First-principles data

We ran PBEsol on the (100) surface plane of orthorhombic HgZn2S3 (mercury zinc sulfide) in Imm2, No. 44 (7.8 Å film) and found that its electron affinity is 4.23 eV.